3C-SiC, Se_{C} defect by HSE06 (remark: a less sure level; may be too deep) -> double donor level (+/2+) above Ev 1.91 eV, double donor level (+/2+) below Ec 0.32 eV, donor level (0/+) above Ev 2.19 eV, donor level (0/+) below Ec 0.04 eV
polar orthorhombic HfO2 (Pca21, orthorhombic), N_{O} defect, global-minimum configuration found for each charge state by DD-r²SCAN (remark: not checked against measurements) -> donor level (0/+) above Ev 1.92 eV, pressure coefficient of the (+1/0) transition level relative to the valence band maximum -17 meV/GPa, d[EC − ε(+1/0)]/dP 28 meV/GPa